## PdK2Br6 (R-3)
HSE06+D3(BJ) results
formation enthalpy: -1.3 eV atom⁻¹